{"compound": "perovskite BaZrO3 with 1 Mg for Zr and 1 O vacancy in 8 formula units", "system": "lowest arrangement found, stress-free, space group P4mm", "method": "r2SCAN+rVV10", "remark": "not checked against measurements; its symmetry isn't settled", "maximum displacement of oxygen atoms from their ideal sites [Å]": 0.18}